Relaxed structures from a DFT study of Al at the coincidence interface of Cu(111) with two sheets of 2H-MoS2

They can include metastable forms and reference structures, such as a clean host or a free molecule. Learned potentials proposed many of the starting structures, and made any amorphous part.

A periodic cell (AlCu113Mo24S48), relaxed in r2SCAN+rVV10 with the first 31 atoms held:
186
Lattice="-10.0695 4.3602 0 1.2587 -10.9005 0 0 0 24.2559" pbc="T T T"
Cu -2.632 -4.004 0.628
Cu -3.869 -6.248 0.667
Cu -1.297 -6.196 0.668
Cu -5.198 -4.065 0.668
Cu -0.071 -3.953 0.667
Cu -3.957 -1.812 0.667
Cu -1.402 -1.752 0.668
Cu 1.121 -10.512 0.813
Cu -2.593 -8.385 0.753
Cu -0.075 -8.361 0.813
Cu -6.429 -6.229 0.761
Cu -7.684 -4.04 0.813
Cu -8.876 -1.82 0.761
Cu -6.446 -1.847 0.753
Cu -7.65 0.378 0.776
Cu -5.177 0.36 0.776
Cu -2.661 0.397 0.761
Cu -6.398 2.511 0.776
Cu -8.927 2.58 0.753
S -2.632 -4.004 22.599
S -2.005 -9.454 22.706
S -7.037 -7.277 22.706
S -3.888 -6.867 22.655
S -0.783 -6.52 22.654
S -8.926 -4.731 22.714
S -5.735 -4.347 22.654
S -7.665 -1.823 22.706
S -4.483 -1.485 22.655
S -1.378 -1.145 22.654
S -9.595 0.699 22.655
S -6.408 1.083 22.722
Cu -2.607 -6.903 2.737
Cu -3.884 -4.746 2.696
Cu -1.37 -4.724 2.696
Cu -5.151 -2.583 2.737
Cu -2.646 -2.557 2.695
Cu -0.14 -2.539 2.736
Cu -1.363 -9.086 2.809
Cu -7.681 -6.907 2.811
Cu -5.137 -6.912 2.766
Cu -0.102 -6.899 2.787
Cu -6.402 -4.753 2.788
Cu -7.665 -2.567 2.81
Cu -8.935 -0.363 2.766
Cu -6.412 -0.389 2.787
Cu -3.896 -0.387 2.765
Cu -1.396 -0.37 2.786
Cu -7.679 1.818 2.786
Cu -5.135 1.811 2.786
Cu -8.927 -4.734 2.853
Cu -3.884 -7.631 4.809
Cu -1.374 -7.632 4.829
Cu -5.136 -5.463 4.819
Cu -2.631 -5.457 4.795
Cu -0.128 -5.456 4.817
Cu -6.396 -3.295 4.828
Cu -3.883 -3.301 4.793
Cu -1.389 -3.295 4.793
Cu -7.673 -1.105 4.82
Cu -5.144 -1.124 4.808
Cu -2.64 -1.129 4.815
Cu -0.134 -1.114 4.828
Cu -8.946 1.077 4.809
Cu -6.41 1.076 4.808
Cu -3.889 1.069 4.821
Cu -7.67 3.261 4.821
Cu -0.124 -9.834 4.855
Cu -7.663 -5.467 4.857
Cu -8.927 -3.276 4.852
Cu -7.679 0.343 6.843
Cu -5.156 0.333 6.844
Cu -6.416 2.532 6.845
Cu 1.134 -10.57 6.889
Cu -2.64 -8.361 6.863
Cu -0.111 -8.364 6.884
Cu -6.402 -6.199 6.885
Cu -3.886 -6.187 6.893
Cu -1.383 -6.178 6.9
Cu -7.657 -4.019 6.888
Cu -5.138 -4.024 6.898
Cu -2.64 -4.023 6.913
Cu -0.137 -4.014 6.887
Cu -3.895 -1.864 6.887
Cu -1.392 -1.861 6.892
Cu -8.929 -1.824 6.882
Cu -6.4 -1.849 6.862
Cu -2.647 0.319 6.878
Cu -8.946 2.519 6.862
Al -1.382 -9.109 8.921
Cu -7.668 -6.946 8.909
Cu -5.132 -6.942 8.929
Cu -0.115 -6.893 8.947
Cu -8.915 -4.754 8.917
Cu -6.389 -4.769 8.945
Cu -7.665 -2.569 8.905
Cu -8.937 -0.361 8.919
Cu -6.425 -0.4 8.865
Cu -3.93 -0.425 8.928
Cu -1.397 -0.42 8.944
Cu -7.68 1.792 8.864
Cu -5.168 1.784 8.872
Cu -2.633 -6.918 8.978
Cu -3.888 -4.758 9.01
Cu -1.379 -4.732 9.008
Cu -5.168 -2.591 8.966
Cu -2.658 -2.582 9.004
Cu -0.132 -2.566 8.959
Cu -6.424 1.048 10.847
Cu -0.113 -9.84 10.942
Cu -7.673 -5.509 10.924
Cu -8.912 -3.303 10.921
Cu -7.683 -1.103 10.896
Cu -3.926 1.04 10.929
Cu -7.648 3.214 10.905
Cu -3.863 -7.731 10.986
Cu -1.321 -7.679 11.015
Cu -5.158 -5.555 11.029
Cu -0.06 -5.44 11.024
Cu -6.468 -3.338 10.987
Cu -5.242 -1.123 10.976
Cu -2.699 -1.085 11.025
Cu -0.115 -1.074 10.978
Cu -8.894 1.117 10.966
Cu -2.6 -5.503 11.069
Cu -3.951 -3.312 11.065
Cu -1.37 -3.243 11.063
S -8.713 -6.55 13.249
S -3.674 -8.678 13.266
S -0.555 -8.327 13.264
S -5.537 -6.127 13.297
S -2.432 -5.772 13.346
S -7.425 -3.611 13.257
S -4.27 -3.266 13.344
S -1.18 -2.925 13.339
S -9.383 -1.079 13.291
S -6.163 -0.733 13.261
S -3.027 -0.39 13.292
S -8.104 1.816 13.257
Mo -7.029 -7.25 14.847
Mo -8.92 -4.71 14.841
Mo -7.664 -1.804 14.848
Mo -6.402 1.101 14.834
Mo -1.995 -9.439 14.854
Mo -3.887 -6.885 14.891
Mo -0.747 -6.532 14.893
Mo -5.772 -4.339 14.891
Mo -2.626 -3.985 14.939
Mo -4.506 -1.445 14.887
Mo -1.358 -1.084 14.886
Mo -9.553 0.734 14.882
S -3.679 -8.728 16.412
S -0.523 -8.367 16.415
S -8.693 -6.513 16.409
S -5.579 -6.168 16.434
S -7.473 -3.614 16.412
S -9.329 -1.086 16.431
S -6.205 -0.705 16.409
S -3.038 -0.342 16.432
S -8.065 1.836 16.405
S -2.418 -5.822 16.473
S -4.322 -3.247 16.471
S -1.136 -2.884 16.466
S -3.911 -6.929 19.521
S -0.73 -6.566 19.523
S -5.801 -4.371 19.523
S -2.632 -4.004 19.474
S -4.525 -1.434 19.52
S -1.365 -1.077 19.523
S -9.529 0.71 19.52
S -2.007 -9.441 19.551
S -7.048 -7.285 19.551
S -8.925 -4.732 19.564
S -7.653 -1.828 19.55
S -6.408 1.082 19.557
Mo -2.429 -5.817 21.043
Mo -4.303 -3.273 21.043
Mo -1.163 -2.923 21.043
Mo -3.687 -8.724 21.108
Mo -0.539 -8.362 21.114
Mo -8.715 -6.553 21.114
Mo -5.573 -6.182 21.087
Mo -7.452 -3.638 21.114
Mo -9.345 -1.102 21.086
Mo -6.192 -0.732 21.108
Mo -3.047 -0.369 21.087
Mo -8.087 1.802 21.108

A periodic cell (AlCu113Mo24S48), relaxed in r2SCAN+rVV10 with the first 31 atoms held:
186
Lattice="-10.0695 4.3602 0 1.2587 -10.9005 0 0 0 24.2559" pbc="T T T"
Cu -2.632 -4.004 0.628
Cu -3.869 -6.248 0.667
Cu -1.297 -6.196 0.668
Cu -5.198 -4.065 0.668
Cu -0.071 -3.953 0.667
Cu -3.957 -1.812 0.667
Cu -1.402 -1.752 0.668
Cu 1.121 -10.512 0.813
Cu -2.593 -8.385 0.753
Cu -0.075 -8.361 0.813
Cu -6.429 -6.229 0.761
Cu -7.684 -4.04 0.813
Cu -8.876 -1.82 0.761
Cu -6.446 -1.847 0.753
Cu -7.65 0.378 0.776
Cu -5.177 0.36 0.776
Cu -2.661 0.397 0.761
Cu -6.398 2.511 0.776
Cu -8.927 2.58 0.753
S -2.632 -4.004 22.599
S -2.005 -9.454 22.706
S -7.037 -7.277 22.706
S -3.888 -6.867 22.655
S -0.783 -6.52 22.654
S -8.926 -4.731 22.714
S -5.735 -4.347 22.654
S -7.665 -1.823 22.706
S -4.483 -1.485 22.655
S -1.378 -1.145 22.654
S -9.595 0.699 22.655
S -6.408 1.083 22.722
Cu -2.608 -6.899 2.736
Cu -3.883 -4.742 2.695
Cu -1.369 -4.721 2.695
Cu -5.15 -2.58 2.736
Cu -2.645 -2.554 2.696
Cu -0.139 -2.538 2.735
Cu -1.362 -9.085 2.811
Cu -7.68 -6.906 2.81
Cu -5.136 -6.909 2.767
Cu -0.101 -6.898 2.786
Cu -6.402 -4.751 2.787
Cu -7.665 -2.567 2.811
Cu -8.935 -0.362 2.766
Cu -6.412 -0.387 2.786
Cu -3.895 -0.385 2.766
Cu -1.393 -0.368 2.786
Cu -7.678 1.819 2.786
Cu -5.135 1.813 2.786
Cu -8.925 -4.732 2.852
Cu -3.882 -7.627 4.809
Cu -1.377 -7.625 4.826
Cu -5.134 -5.457 4.818
Cu -0.128 -5.452 4.817
Cu -2.631 -5.449 4.793
Cu -6.393 -3.29 4.825
Cu -3.881 -3.291 4.793
Cu -1.386 -3.289 4.793
Cu -7.673 -1.106 4.821
Cu -5.143 -1.119 4.808
Cu -2.636 -1.12 4.817
Cu -0.129 -1.114 4.825
Cu -8.943 1.077 4.808
Cu -6.409 1.078 4.809
Cu -3.888 1.074 4.821
Cu -7.667 3.263 4.822
Cu -0.121 -9.83 4.855
Cu -7.66 -5.465 4.855
Cu -8.929 -3.275 4.855
Cu -7.676 0.346 6.844
Cu -5.148 0.342 6.844
Cu -6.408 2.535 6.845
Cu 1.135 -10.573 6.883
Cu -2.636 -8.357 6.864
Cu -0.129 -8.358 6.884
Cu -6.395 -6.197 6.884
Cu -3.881 -6.179 6.89
Cu -1.386 -6.173 6.896
Cu -7.651 -4.011 6.884
Cu -5.131 -4.014 6.896
Cu -2.636 -4.013 6.911
Cu -0.135 -4.009 6.888
Cu -3.888 -1.85 6.888
Cu -1.389 -1.852 6.894
Cu -8.932 -1.817 6.883
Cu -6.396 -1.84 6.862
Cu -2.646 0.334 6.883
Cu -8.941 2.517 6.861
Cu -1.399 -9.104 8.913
Cu -7.66 -6.947 8.912
Cu -5.12 -6.938 8.925
Cu -0.126 -6.886 8.948
Cu -6.375 -4.758 8.949
Al -8.929 -4.745 8.925
Cu -7.658 -2.546 8.913
Cu -8.935 -0.35 8.923
Cu -6.411 -0.385 8.865
Cu -3.921 -0.406 8.924
Cu -1.406 -0.41 8.947
Cu -7.671 1.794 8.865
Cu -5.153 1.796 8.866
Cu -2.623 -6.921 8.965
Cu -3.877 -4.756 9.005
Cu -1.376 -4.724 9.004
Cu -5.156 -2.577 8.964
Cu -2.655 -2.573 9.004
Cu -0.129 -2.557 8.962
Cu -6.412 1.066 10.847
Cu -0.139 -9.824 10.947
Cu -7.669 -5.499 10.948
Cu -8.91 -3.28 10.949
Cu -7.672 -1.078 10.901
Cu -3.924 1.049 10.901
Cu -7.641 3.228 10.902
Cu -3.855 -7.724 10.976
Cu -1.327 -7.678 10.987
Cu -5.149 -5.55 11.026
Cu -0.055 -5.43 11.025
Cu -6.459 -3.324 10.986
Cu -5.234 -1.112 10.974
Cu -2.705 -1.078 11.024
Cu -0.122 -1.059 10.984
Cu -8.889 1.135 10.973
Cu -2.594 -5.507 11.062
Cu -3.945 -3.312 11.062
Cu -1.369 -3.239 11.061
S -3.681 -8.702 13.257
S -0.557 -8.356 13.256
S -8.718 -6.576 13.255
S -5.548 -6.15 13.291
S -2.438 -5.794 13.34
S -7.438 -3.634 13.256
S -4.278 -3.288 13.339
S -1.187 -2.947 13.339
S -9.392 -1.103 13.291
S -6.175 -0.756 13.257
S -3.032 -0.415 13.29
S -8.115 1.791 13.256
Mo -2.003 -9.463 14.848
Mo -7.037 -7.275 14.848
Mo -8.928 -4.735 14.843
Mo -7.673 -1.828 14.848
Mo -6.41 1.078 14.828
Mo -3.894 -6.908 14.884
Mo -0.756 -6.558 14.888
Mo -5.781 -4.361 14.887
Mo -2.634 -4.009 14.935
Mo -4.515 -1.468 14.882
Mo -1.366 -1.108 14.886
Mo -9.563 0.709 14.882
S -3.687 -8.75 16.405
S -0.533 -8.391 16.412
S -8.7 -6.538 16.411
S -5.584 -6.19 16.43
S -7.48 -3.637 16.412
S -9.34 -1.112 16.429
S -6.213 -0.727 16.404
S -3.048 -0.364 16.429
S -8.072 1.81 16.404
S -2.426 -5.847 16.467
S -4.33 -3.269 16.467
S -1.145 -2.909 16.466
S -3.912 -6.93 19.521
S -0.73 -6.566 19.523
S -5.801 -4.372 19.523
S -2.632 -4.005 19.474
S -4.525 -1.435 19.52
S -1.365 -1.078 19.523
S -9.529 0.709 19.52
S -2.007 -9.442 19.551
S -7.048 -7.286 19.551
S -8.926 -4.732 19.565
S -7.653 -1.829 19.551
S -6.408 1.082 19.557
Mo -2.429 -5.818 21.043
Mo -4.303 -3.274 21.043
Mo -1.164 -2.923 21.043
Mo -3.687 -8.724 21.108
Mo -0.539 -8.363 21.114
Mo -8.715 -6.554 21.114
Mo -5.573 -6.183 21.087
Mo -7.452 -3.638 21.114
Mo -9.345 -1.103 21.087
Mo -6.191 -0.732 21.108
Mo -3.048 -0.369 21.087
Mo -8.087 1.801 21.108

A periodic cell (AlCu113Mo24S48), relaxed in r2SCAN+rVV10 with the first 31 atoms held:
186
Lattice="-10.0695 4.3602 0 1.2587 -10.9005 0 0 0 24.2559" pbc="T T T"
Cu -2.632 -4.004 0.628
Cu -3.869 -6.248 0.667
Cu -1.297 -6.196 0.668
Cu -5.198 -4.065 0.668
Cu -0.071 -3.953 0.667
Cu -3.957 -1.812 0.667
Cu -1.402 -1.752 0.668
Cu 1.121 -10.512 0.813
Cu -2.593 -8.385 0.753
Cu -0.075 -8.361 0.813
Cu -6.429 -6.229 0.761
Cu -7.684 -4.04 0.813
Cu -8.876 -1.82 0.761
Cu -6.446 -1.847 0.753
Cu -7.65 0.378 0.776
Cu -5.177 0.36 0.776
Cu -2.661 0.397 0.761
Cu -6.398 2.511 0.776
Cu -8.927 2.58 0.753
S -2.632 -4.004 22.599
S -2.005 -9.454 22.706
S -7.037 -7.277 22.706
S -3.888 -6.867 22.655
S -0.783 -6.52 22.654
S -8.926 -4.731 22.714
S -5.735 -4.347 22.654
S -7.665 -1.823 22.706
S -4.483 -1.485 22.655
S -1.378 -1.145 22.654
S -9.595 0.699 22.655
S -6.408 1.083 22.722
Cu -2.609 -6.897 2.737
Cu -3.885 -4.741 2.696
Cu -1.371 -4.719 2.696
Cu -5.153 -2.579 2.737
Cu -2.649 -2.552 2.696
Cu -0.144 -2.534 2.734
Cu -1.364 -9.081 2.809
Cu -7.683 -6.905 2.81
Cu -5.137 -6.909 2.766
Cu -0.102 -6.894 2.787
Cu -6.403 -4.752 2.785
Cu -7.667 -2.564 2.811
Cu -8.937 -0.36 2.765
Cu -6.414 -0.386 2.784
Cu -3.9 -0.383 2.766
Cu -1.399 -0.365 2.786
Cu -7.681 1.82 2.784
Cu -5.137 1.814 2.785
Cu -8.927 -4.73 2.854
Cu -3.882 -7.627 4.809
Cu -1.375 -7.62 4.826
Cu -5.137 -5.459 4.818
Cu -2.634 -5.445 4.795
Cu -0.131 -5.443 4.818
Cu -6.4 -3.295 4.824
Cu -3.89 -3.289 4.797
Cu -1.396 -3.28 4.793
Cu -7.678 -1.1 4.819
Cu -5.151 -1.117 4.81
Cu -2.647 -1.115 4.82
Cu -0.139 -1.105 4.825
Cu -8.953 1.087 4.803
Cu -6.413 1.08 4.805
Cu -3.89 1.079 4.818
Cu -7.671 3.264 4.82
Cu -0.126 -9.823 4.855
Cu -7.664 -5.464 4.855
Cu -8.931 -3.27 4.857
Cu -7.692 0.359 6.835
Cu -5.148 0.351 6.84
Cu -6.412 2.544 6.842
Cu 1.124 -10.556 6.886
Cu -0.125 -8.355 6.888
Cu -2.63 -8.35 6.862
Cu -6.407 -6.194 6.883
Cu -3.885 -6.176 6.889
Cu -1.387 -6.166 6.896
Cu -7.667 -4.018 6.888
Cu -5.142 -4.019 6.899
Cu -2.645 -4.005 6.915
Cu -0.148 -3.994 6.885
Cu -6.41 -1.852 6.858
Cu -8.942 -1.815 6.885
Cu -3.899 -1.848 6.895
Cu -1.401 -1.837 6.897
Cu -2.648 0.346 6.884
Cu -8.956 2.534 6.858
Cu -1.393 -9.093 8.908
Cu -7.684 -6.919 8.904
Cu -5.134 -6.922 8.922
Cu -0.132 -6.892 8.939
Cu -6.401 -4.756 8.944
Cu -8.945 -4.743 8.908
Cu -7.682 -2.569 8.914
Al -6.425 -0.386 8.872
Cu -3.913 -0.394 8.935
Cu -1.407 -0.389 8.944
Cu -8.961 -0.344 8.923
Cu -7.691 1.823 8.863
Cu -5.153 1.816 8.868
Cu -2.627 -6.91 8.961
Cu -3.89 -4.75 9.008
Cu -1.388 -4.717 9.004
Cu -5.164 -2.584 8.979
Cu -2.659 -2.563 9.012
Cu -0.142 -2.539 8.963
Cu -0.144 -9.809 10.92
Cu -7.694 -5.479 10.917
Cu -8.937 -3.293 10.915
Cu -7.701 -1.087 10.92
Cu -6.431 1.088 10.869
Cu -3.932 1.07 10.908
Cu -7.664 3.255 10.893
Cu -3.873 -7.701 10.967
Cu -1.345 -7.671 10.977
Cu -5.166 -5.532 11.026
Cu -0.076 -5.438 11.02
Cu -6.478 -3.324 10.996
Cu -5.241 -1.106 11.007
Cu -2.7 -1.065 11.032
Cu -0.13 -1.043 10.984
Cu -8.903 1.143 10.972
Cu -2.605 -5.499 11.063
Cu -3.947 -3.304 11.07
Cu -1.37 -3.235 11.065
S -0.528 -8.378 13.25
S -3.654 -8.725 13.256
S -5.522 -6.169 13.293
S -2.413 -5.812 13.339
S -7.402 -3.654 13.259
S -4.251 -3.305 13.348
S -1.162 -2.966 13.342
S -9.36 -1.121 13.284
S -6.139 -0.777 13.269
S -3.005 -0.437 13.298
S -8.087 1.771 13.258
S -9.952 4.301 13.256
Mo -1.974 -9.482 14.848
Mo -7.009 -7.295 14.847
Mo -8.899 -4.755 14.839
Mo -7.643 -1.848 14.85
Mo -6.381 1.057 14.832
Mo -3.867 -6.928 14.883
Mo -0.727 -6.578 14.882
Mo -5.752 -4.381 14.892
Mo -2.606 -4.029 14.939
Mo -4.485 -1.488 14.893
Mo -1.338 -1.128 14.89
Mo -9.535 0.69 14.881
S -3.658 -8.768 16.405
S -0.503 -8.408 16.409
S -8.672 -6.555 16.411
S -5.556 -6.212 16.431
S -7.454 -3.657 16.413
S -9.313 -1.132 16.426
S -6.187 -0.746 16.411
S -3.018 -0.38 16.435
S -8.046 1.791 16.404
S -2.396 -5.87 16.466
S -4.301 -3.291 16.474
S -1.116 -2.93 16.469
S -3.911 -6.93 19.521
S -0.729 -6.567 19.523
S -5.8 -4.372 19.523
S -2.631 -4.006 19.474
S -4.524 -1.435 19.52
S -1.364 -1.078 19.523
S -9.528 0.708 19.52
S -2.006 -9.442 19.55
S -7.047 -7.286 19.551
S -8.925 -4.733 19.564
S -7.652 -1.83 19.551
S -6.408 1.081 19.557
Mo -2.429 -5.818 21.043
Mo -4.302 -3.274 21.042
Mo -1.163 -2.924 21.043
Mo -3.686 -8.724 21.108
Mo -0.539 -8.363 21.114
Mo -8.715 -6.554 21.115
Mo -5.572 -6.183 21.087
Mo -7.452 -3.639 21.114
Mo -9.345 -1.103 21.087
Mo -6.191 -0.732 21.108
Mo -3.047 -0.369 21.086
Mo -8.087 1.801 21.108

A periodic cell (AlCu113Mo24S48), relaxed in r2SCAN+rVV10 with the first 31 atoms held:
186
Lattice="-10.0695 4.3602 0 1.2587 -10.9005 0 0 0 24.2559" pbc="T T T"
Cu -2.632 -4.004 0.628
Cu -3.869 -6.248 0.667
Cu -1.297 -6.196 0.668
Cu -5.198 -4.065 0.668
Cu -0.071 -3.953 0.667
Cu -3.957 -1.812 0.667
Cu -1.402 -1.752 0.668
Cu 1.121 -10.512 0.813
Cu -2.593 -8.385 0.753
Cu -0.075 -8.361 0.813
Cu -6.429 -6.229 0.761
Cu -7.684 -4.04 0.813
Cu -8.876 -1.82 0.761
Cu -6.446 -1.847 0.753
Cu -7.65 0.378 0.776
Cu -5.177 0.36 0.776
Cu -2.661 0.397 0.761
Cu -6.398 2.511 0.776
Cu -8.927 2.58 0.753
S -2.632 -4.004 22.599
S -2.005 -9.454 22.706
S -7.037 -7.277 22.706
S -3.888 -6.867 22.655
S -0.783 -6.52 22.654
S -8.926 -4.731 22.714
S -5.735 -4.347 22.654
S -7.665 -1.823 22.706
S -4.483 -1.485 22.655
S -1.378 -1.145 22.654
S -9.595 0.699 22.655
S -6.408 1.083 22.722
Cu -2.606 -6.899 2.736
Cu -3.883 -4.743 2.697
Cu -1.369 -4.721 2.697
Cu -5.151 -2.583 2.736
Cu -2.647 -2.554 2.697
Cu -0.142 -2.537 2.735
Cu -1.362 -9.083 2.809
Cu -7.682 -6.908 2.808
Cu -5.135 -6.911 2.765
Cu -0.098 -6.895 2.785
Cu -6.401 -4.756 2.785
Cu -7.664 -2.568 2.809
Cu -8.935 -0.361 2.764
Cu -6.411 -0.389 2.781
Cu -3.897 -0.386 2.765
Cu -1.398 -0.367 2.784
Cu -7.68 1.818 2.781
Cu -5.134 1.813 2.781
Cu -8.926 -4.733 2.855
Cu -3.877 -7.63 4.804
Cu -1.366 -7.623 4.822
Cu -5.133 -5.465 4.82
Cu -2.627 -5.451 4.797
Cu -0.126 -5.45 4.819
Cu -6.395 -3.305 4.821
Cu -3.884 -3.298 4.798
Cu -1.391 -3.287 4.796
Cu -7.672 -1.107 4.813
Cu -5.146 -1.126 4.803
Cu -2.643 -1.121 4.819
Cu -0.14 -1.109 4.82
Cu -8.948 1.081 4.802
Cu -6.41 1.076 4.796
Cu -3.889 1.073 4.815
Cu -7.668 3.26 4.814
Cu -0.125 -9.828 4.856
Cu -7.662 -5.472 4.856
Cu -8.925 -3.276 4.856
Cu -2.616 -8.351 6.846
Cu -6.402 -1.865 6.843
Cu -7.681 0.344 6.824
Cu -5.149 0.335 6.824
Cu -8.959 2.53 6.842
Cu -6.406 2.535 6.825
Cu 1.123 -10.562 6.886
Cu -0.114 -8.358 6.888
Cu -6.401 -6.205 6.883
Cu -3.875 -6.186 6.891
Cu -1.374 -6.171 6.902
Cu -7.657 -4.029 6.887
Cu -5.135 -4.03 6.902
Cu -2.637 -4.015 6.922
Cu -0.137 -4.003 6.888
Cu -3.898 -1.858 6.889
Cu -8.926 -1.822 6.882
Cu -1.4 -1.845 6.899
Cu -2.65 0.34 6.882
Cu -6.418 -0.415 8.817
Cu -7.691 1.808 8.817
Cu -5.13 1.801 8.82
Cu -1.375 -9.094 8.902
Cu -7.685 -6.934 8.9
Cu -5.119 -6.937 8.917
Cu -0.108 -6.894 8.946
Cu -6.39 -4.776 8.948
Cu -8.93 -4.75 8.911
Cu -7.662 -2.579 8.9
Cu -8.942 -0.355 8.912
Cu -3.922 -0.414 8.914
Cu -1.414 -0.395 8.945
Cu -2.609 -6.921 8.967
Cu -3.881 -4.763 9.019
Cu -1.374 -4.727 9.017
Cu -5.162 -2.597 8.966
Cu -2.658 -2.574 9.017
Cu -0.141 -2.549 8.961
Al -6.415 1.06 10.783
Cu -0.126 -9.824 10.918
Cu -7.684 -5.493 10.921
Cu -8.916 -3.301 10.918
Cu -7.683 -1.101 10.877
Cu -3.907 1.046 10.878
Cu -7.654 3.238 10.879
Cu -3.854 -7.722 10.973
Cu -1.323 -7.686 10.986
Cu -5.16 -5.547 11.037
Cu -0.061 -5.447 11.033
Cu -6.467 -3.333 10.988
Cu -5.231 -1.124 10.971
Cu -2.693 -1.079 11.033
Cu -0.123 -1.058 10.981
Cu -8.899 1.128 10.964
Cu -2.598 -5.512 11.077
Cu -3.946 -3.313 11.076
Cu -1.368 -3.245 11.075
S -3.672 -8.696 13.296
S -0.554 -8.358 13.274
S -8.712 -6.582 13.273
S -5.542 -6.154 13.314
S -7.427 -3.636 13.275
S -9.385 -1.106 13.31
S -6.162 -0.767 13.296
S -3.027 -0.418 13.31
S -8.117 1.787 13.295
S -2.435 -5.798 13.36
S -4.271 -3.289 13.361
S -1.18 -2.953 13.358
Mo -1.994 -9.467 14.872
Mo -7.031 -7.276 14.872
Mo -3.89 -6.907 14.911
Mo -0.749 -6.561 14.906
Mo -8.922 -4.738 14.856
Mo -5.774 -4.365 14.907
Mo -7.669 -1.833 14.872
Mo -4.503 -1.472 14.91
Mo -1.36 -1.111 14.904
Mo -9.559 0.702 14.908
Mo -6.404 1.075 14.855
Mo -2.628 -4.012 14.956
S -3.679 -8.752 16.431
S -0.523 -8.394 16.43
S -8.697 -6.538 16.429
S -7.476 -3.644 16.431
S -6.207 -0.732 16.431
S -8.068 1.808 16.43
S -5.581 -6.191 16.455
S -2.417 -5.848 16.489
S -4.323 -3.275 16.489
S -1.142 -2.911 16.487
S -9.335 -1.119 16.452
S -3.037 -0.366 16.453
S -3.912 -6.93 19.521
S -0.73 -6.567 19.523
S -5.801 -4.372 19.524
S -2.632 -4.005 19.475
S -4.525 -1.435 19.521
S -1.365 -1.078 19.523
S -9.529 0.709 19.521
S -2.006 -9.442 19.552
S -7.048 -7.286 19.552
S -8.925 -4.732 19.565
S -7.652 -1.829 19.552
S -6.408 1.082 19.559
Mo -2.429 -5.818 21.043
Mo -4.303 -3.274 21.043
Mo -1.163 -2.923 21.043
Mo -3.686 -8.724 21.109
Mo -0.539 -8.363 21.115
Mo -8.716 -6.554 21.115
Mo -5.573 -6.182 21.087
Mo -7.452 -3.639 21.115
Mo -9.345 -1.103 21.087
Mo -6.191 -0.732 21.109
Mo -3.047 -0.369 21.087
Mo -8.088 1.801 21.109
